Computed values

Crystal	Symmetry	Case	Functional	Remark	Result
bare copper(111)	-	reaction Ru(tmm)(CO)3 → Ru(tmm)(CO)2* + CO* (Ru(tmm)(CO)3 = tricarbonyl(trimethylenemethane)ruthenium) at a full inhibitor layer of methanethiol (bound by MeSH → CH3S* + ½ H2; 6.1 per nm²), less one molecule per cell,, 1.48 nm² surface unit cell	rev-vdW-DF2//r²SCAN+rVV10	not checked against measurements; a spectator ligand has slipped on or left its metal; the inhibitors move aside, over an unknown barrier	energy change of reaction from isolated reactants to adsorbed products 1.03 eV
splitting of chemisorbed SiBr₃CH₃ into adsorbed SiBr₂CH₃ and a bromine adatom on Si-terminated C54-type TiSi₂(111)	-	-	optB88-vdW//rev-vdW-DF2	the same calculation in rev-vdW-DF2 missed its lab check	activation energy (Ea) relative to the adsorbed reactant state 0.54 eV; transition-state energy referenced to the vapor-phase reactant -0.06 eV
amorphous In-Ga-Zn-O (In:Ga:Zn = 1:4:1)	-	O atom (bonded to 3 Ga; 3.63 Å from the defect) at interstitial H (charge -1; as a hydroxyl; nearest metals Ga at 2.4 Å, Ga at 2.5 Å, In at 2.6 Å, Ga at 2.7 Å and In at 2.9 Å)	LAK on r²SCAN geometries	such values missed their lab check; a learned potential made the glass; metals trap two of the electrons, and in HSE06 such forms are almost never as stable as charge +1; includes a lasting rearrangement of the glass	C_Q(¹⁷O) 4.75 MHz
4H-SiC	P63mc	interstitial Mo, 4H polytype, charge 0, atom: C with 4 Si at 1.87 to 2.02 Å and 1 Mo at 2.31 Å, 2.3 Å from the defect	r²SCAN ΔSCF	such values missed their lab check	C 1s BE shift referenced to the same crystallographic site in the pristine host 0.34 eV; C 1s core-level shift with respect to the site-averaged pristine bulk value 0.37 eV; C 1s initial-state CLS vs. the equivalent site in defect-free bulk 0.57 eV; ΔEB(C 1s) due to final-state effects (vs. the same site in the pristine host) -0.23 eV
CH₃C(CH)CHC(CH₃)CH₂O* → CH₃C(C)CHC(CH₃)CH₂O* + H* on Ru(0001)	-	-	RPBE//rev-vdW-DF2	-	activation energy (Ea) relative to the adsorbed reactant state 0.22 eV
dissociative attachment process e + TaS₂ → S⁻ + TaS in the gas phase	-	-	B2GP-PLYP-D3(BJ)//ωB97X-D3(BJ)	not checked against measurements; a ground state's spin is unsure	Eth (thermochemical, 0 K) 3.39 eV
CO adsorbed on the (100) face of CoSi terminated by both cobalt and silicon and already bearing 15.4 silicon adatoms per square nanometer	-	1.17 nm² surface supercell	optB88-vdW//rev-vdW-DF2	the same calculation in rev-vdW-DF2 missed its lab check on clean surfaces	energy of adsorption (negative = exothermic) -0.85 eV; E_ads − E_ads(clean surface), positive if weaker 1.19 eV
amorphous GaZnO_x (Ga/Zn = 1/5)	-	Zn atom (with a share of the trapped electrons; neighbours O at 1.95, 1.98 and 2.08 Å; nearest metal Ga at 2.40 Å; 4.55 Å from the defect) at interstitial H (charge -1; as a hydroxyl; nearest metals Zn at 2.2 Å, Ga at 2.3 Å, Zn at 2.5 Å, Zn at 2.6 Å and Zn at 2.7 Å)	HSE06 ΔSCF on r²SCAN geometries	not checked against measurements; a learned potential made the glass; metals trap two of the electrons, and in HSE06 such forms are almost never as stable as charge +1; includes a lasting rearrangement of the glass; without the cell's charged background, about 0.2 eV higher per unit of positive charge	XPS chemical shift ΔEb of the Zn 2p level relative to its mean in the defect-free film -0.21 eV
clean TiN(100) surface	-	ordered monolayer of the alkyne C14H26 (R-C≡CH → RCC* + ½ H2, R = dodecyl), coverage 3.74 molecules nm⁻², 1 per surface cell	BEEF-vdW on rev-vdW-DF2 geometries	not checked against measurements	energy change per molecule on reaction of the gas with the uncoated surface (negative if energy is released) -1.08 eV; work function of the bare surface 3.15 eV
the aqueous cleavage of the Si-H bond of SiH(SiH3)2-H (a cluster model of silicon) by HF2⁻ with NH4⁺	-	3 further explicit waters, etchant at 1 mol/L, its parts already together, associative path	ωB97M-V/SMD//B3LYP-D4	this method missed its lab check	E_elec(RC) rel. to isolated reactants -20.9 kJ/mol; ΔE_elec of TS1 (Si–F formation, 2 H transfers) vs. separated reactants 24.8 kJ/mol; E_elec rel. to isolated reactants (INT, adduct) 17.0 kJ/mol; E_elec of the Si–H cleavage/H-transfer transition state TS2 relative to the sum of the isolated reactant energies 31.4 kJ/mol; electronic energy of the post-reaction complex with respect to the separated reactants -74.0 kJ/mol
bare tungsten(110)	-	reaction Ru(tmm)(CO)3 → C7H5O3Ru* + H* (by C-H scission; Ru(tmm)(CO)3 = tricarbonyl(trimethylenemethane)ruthenium) at a full inhibitor layer of (dimethylamino)trimethylsilane (bound by SiMe3(NMe2) → SiC5H14N* + ½ H2; 2.0 per nm²), supercell area 1.48 nm², p_gas = 10 Pa	transition-state theory on optB88-vdW//r²SCAN+rVV10	not checked against measurements; assumes that the H is carried off; with estimated vibrations	log10 of the net turnover frequency in s⁻¹ at 150 °C, neglecting competing reactions -9.0; log10 of the net turnover frequency in s⁻¹ at 250 °C, neglecting competing reactions -7.9; log10 of the net turnover frequency in s⁻¹ at 350 °C, neglecting competing reactions -7.1
IrF₆ adsorbed on Zn-precovered Ir(111) with 15.5 Zn atoms per nm²	-	1.03 nm² surface supercell	rev-vdW-DF2	this method missed its lab check on clean surfaces	energy of adsorption (negative = exothermic) -3.61 eV
CH₃CC(ads) on Si-terminated MoSi₂(112), tetragonal phase	-	-	rev-vdW-DF2	this method missed its lab check; the surface itself rearranges	formation energy w.r.t. CH₄(g) + H₂(g) 2.91 eV
dissociation of adsorbed SiBr₄ into SiBr₃* and Br* on Si-terminated Mo₃Si(110)	-	-	rev-vdW-DF2	DFT didn't follow the whole path	Si-Br separation at the saddle point for the dissociating bond 2.37 Å; imaginary frequency of the transition state (magnitude, rigid slab) 60 cm⁻¹; q_ads(TS), net Bader charge -0.24 e; zero-point energy correction to the forward activation energy -0.02 eV
otherwise H-covered GaN(0001)	-	reaction CH3* + H* → CH4(g) (recombinative desorption) at two neighbouring top atoms (In-CH3 and Ga-H), H on three top atoms in four, 1.05 nm² cell	r²SCAN+rVV10	-	Bader charge of reacting Ga (TS) 0.83 e; Bader charge of reacting In (TS) 1.58 e; Bader charge of reacting H (TS) 0.08 e; Bader charge of reacting C (TS) -0.37 e
cleavage of the Si–O bond by HF in water for the Si(OSiH₃)₃-OSiH₃ cluster model of SiO₂	-	associative attack at 1 molar etchant, with 3 more water molecules included explicitly	ωB97M-V/SMD//B3LYP-D4	this method missed its lab check	E_elec(RC) rel. to isolated reactants -28.0 kJ/mol; electronic energy of the first transition structure (Si–F formation accompanied by H transfer) measured from the reactants at infinite separation -10.2 kJ/mol; electronic energy of the first intermediate (adduct) relative to the separated reactants -23.4 kJ/mol; TS2 electronic energy (H transfer, vs. free reactants) -18.9 kJ/mol; ΔEel(separated reactants → adduct IM2) -25.5 kJ/mol; electronic energy of the third saddle point (Si-O breaking) relative to the separated-reactant limit -22.3 kJ/mol
indium phosphide (InP)	-	Mg(In), net charge -1 per defect, number density 1 x 10^20/cm^3, scattering by free charge carriers excluded	HSE06 (partly with r²SCAN force constants) + T-matrix and Boltzmann transport	the same calculation in r2SCAN missed its lab check on dopants that give free carriers; the defect's scattering is probably a little low; the change in the bonds probably reaches beyond the atoms calculated	drop in κ_lat at T = 300 K 51 %; additional thermal resistivity at 300 K 15 m K/kW
gaseous PtI2⁺	-	doublet, cation of: platinum diiodide	ωB97M-V//ωB97X-D3(BJ)	the ion may have a lower form	electronic energy of the quartet relative to the doublet 0.18 eV
AlCl₃ on amorphous HfO₂ bearing 6.7 nm⁻² F	-	molecular adsorption, coverage 0.84 nm⁻²	RPA@PBEsol//r²SCAN+rVV10	not checked against measurements; one small patch, and a learned potential made the glass; counts from the monomer, though the vapour can be largely dimers; the surface is metastable, as it has a lower form	adsorption energy, defined as E(adsorbate/surface) − E(surface) − E(free adsorbate) -2.11 eV
the reaction CCHCHCHCCHCHC* → CHCHCHC* + CCHCHC* on Rh(111)	-	-	optB88-vdW//rev-vdW-DF2	the same calculation in rev-vdW-DF2 missed its lab check	activation energy (Ea) relative to the adsorbed reactant state 1.34 eV
a-Si₃N₄ with an areal density of 4.3 per nm² for NH₂ and 4.3 per nm² for NH	-	MoCl5 adsorbed on a full inhibitor layer of dichlorodimethylsilane (bound by SiMe2Cl2 + H* → SiC2H6Cl* + HCl; 2.6 per nm²), less one molecule per cell,, 1.16 nm² surface unit cell	optB88-vdW//r²SCAN+rVV10	not checked against measurements; one patch of a glass that a learned potential made; the slab has a lower form	molecular adsorption energy (negative if bound) -1.30 eV
dissociative attachment process e + CoBr(CO) → Br⁻ + Co(CO) in the gas phase	-	-	ωB97M-V//ωB97X-D3(BJ)	not checked against measurements; spin-contaminated	Eth (thermochemical, 0 K) 0.86 eV
indium nitride (InN)	-	As(In), charge state +2, free-carrier scattering neglected, directionally averaged	r²SCAN + T-matrix and Boltzmann transport	this method missed its lab check on dopants that give free carriers; the defect's scattering is probably a little low	defect concentration nd that lowers κL by 10% at 300 K 6.4e+18 per cm³; defect concentration nd that lowers κL by 50% at 300 K 1.3e+20 per cm³
monolayer MoS2, after replacing 0.7 S per nm² by O	-	1.40 nm² cell	rev-vdW-DF2//r²SCAN+rVV10	-	ΔE_vac vs. the unmodified surface (referenced to the potential deep in the slab) 0.07 eV
clean NiAl(110)	-	F atom (bonded to 2 Al of the surface) of reacted WF6 (split into F5W (on Al and Ni) and F (on Al)), adsorbed at a surface density of 1.08 × 10¹⁴ per cm²	r²SCAN on r²SCAN+rVV10 geometries	other products may be lower	net Bader charge of the fluorine atom in the ground state -0.93 e; Bader charge of F with the core hole (hole charge included) -0.15 e; screening electrons gained by the adsorbate with the core hole (Bader count, which overstates charge transfer) 0.33
aqueous cleavage of the Si-H bond of Si(OSiH3)3-H (a cluster model of silicon's native oxide) by OH⁻ with N(CH3)4⁺	-	associative reaction path, 1 M etchant as a preformed complex, 3 added explicit waters	r²SCAN-D4/SMD//B3LYP-D4	this method missed its lab check	Gibbs free energy of the reactant complex relative to the separated reactants at 25 °C 34.6 kJ/mol; Gibbs energy of activation Δ‡G for TS1 measured from the isolated reactants (formation of the Si-O bond, 25 °C) 43.4 kJ/mol; Gibbs free energy of the first intermediate (adduct) relative to the separated reactants at 25 °C -3.2 kJ/mol; relative free energy of TS2 at 25 °C (Si-H cleavage, separated reactants taken as zero) 34.1 kJ/mol; relative Gibbs energy ΔG of INT2 (bond cleaved, incoming group bound to the central atom, 25 °C, separated reactants as zero) 2.1 kJ/mol; G_rel of the 3rd TS (H transfer, T = 25 °C, zero at separated reactants) 25.2 kJ/mol
gas-phase dissociative electron attachment e⁻ + NiPr2 → NiPr⁻ + iPr	-	parent molecule: diisopropylaminyl radical	B2GP-PLYP-D3(BJ)//ωB97X-D3(BJ)	not checked against measurements	Eth (thermochemical, 0 K) 2.75 eV
pristine CoSi₂(111) terminated by a complete Si–Co–Si triple layer	-	N atom (bonded to 2 C and Hf, and to Si of the surface; one of 3 alike) of intact adsorbed Hf(NMe2)4, adsorbed at a surface density of 0.91 × 10¹⁴ per cm²	r²SCAN ΔSCF on r²SCAN+rVV10 geometries	not checked against measurements	N 1s core-level shift relative to N bonded to 2 C and Hf in gas-phase Hf(NMe2)4 (adsorbate-free surface's work function added) 1.28 eV; initial-state N 1s CLS (ref.: N bonded to 2 C and Hf in gas-phase TDMAHf, work function Φ of the adsorbate-free surface added) 3.43 eV; final-state (screening) part of the N 1s shift (relative to N bonded to 2 C and Hf in gaseous Hf(NMe2)4, after adding the adsorbate-free surface's work function) -2.15 eV
oxygen vacancy point defect in non-crystalline In₂O₃	-	180-atom model no. 1	HISS	a learned potential made the glass; not checked against measurements; corrected for the glass's own relaxation; a lower path may be missing	minimax barrier for long-range diffusion starting at the lowest-energy site, charge state +2 1.00 eV
CN adsorbed on the (10-12) facet of TaSi₂ with Si as the terminating layer	-	-	rev-vdW-DF2	the surface itself rearranges	nearest-neighbour C_ads–Ta_surf distance 2.05 Å; nearest-neighbour N_ads–Si_surf distance 1.86 Å; nearest-neighbour N_ads–Ta_surf distance 2.43 Å; carbon–nitrogen bond length in the adsorbate 1.24 Å
N absorbed interstitially just beneath the NiSi(111) surface with Ni/Si termination	-	axes b < a < c, the most weakly bound atom of an adsorbed layer of 10.4 N atoms/nm² (8 per cell), with the others left on the surface, most stable site 2.15 to 4.3 Å deep	rev-vdW-DF2	-	N height above the topmost atoms of the clean surface -4.15 Å; distance between N and the closest Si atom 1.74 Å; distance between N and the closest Ni atom 1.95 Å; distance from N to its nearest N neighbor in the adlayer 4.91 Å; QTAIM charge of N -1.83 e
CF₂ adsorbate on bixbyite Y₂O₃(111) bearing 3.1 bridging F per nm² from fluorination	-	molecular adsorption, coverage 0.52 nm⁻²	HSE06-D3//r²SCAN+rVV10	not checked against measurements; at best metastable, as a reacted form is lower in r2SCAN+rVV10	adsorption energy, defined as E(adsorbate/surface) − E(surface) − E(free adsorbate) -2.25 eV